Calculated properties

Calculations on Zn0.4375Cd0.5Mg0.0625S0.125Te0.875/Hg0.25Cd0.625Mg0.125Se0.625Te0.375 on GaSb(110) with HSE06 + SOC yield an electron barrier from the first layer into the second of -0.677 eV, a hole barrier from the first layer into the second of 0.173 eV, a theoretical first layer's gap of 1.393 eV and a theoretical second layer's gap of 0.889 eV.